When CHCHCHCHCO adsorbed on the Pt (111) facet is calculated with rev-vdW-DF2, the shortest bond from adsorbate C to surface Pt is 2.00 Å, the longest C-C bond length within the adsorbate is 1.50 Å and the C-O bond length within the adsorbate is 1.20 Å.